Calculated properties

ωB97M-V/C-PCM//B3LYP-D4 predicts that the wet-etch step in which HCl in water breaks the Ge-O bond of Ge(OH)2F-OSiH3 (cluster model of the oxide formed on SiGe) (associative mechanism, 3 additional explicit waters, preformed etchant complex at 1 mol/L) (remark: this method missed its lab check; the change with temperature is unreliable) has a decadic logarithm of the Eyring–Polanyi rate per bond in s⁻¹ at 80 °C with the pre-formed etchant complex at 1 mol dm⁻³ of 7.7.

ωB97M-V//ωB97X-D3(BJ) gives the gas-phase dissociative electron attachment e⁻ + SiF3(OPh) → SiF3⁻ + OPh (remark: not checked against measurements) a thermochemical threshold at 0 K of 2.06 eV.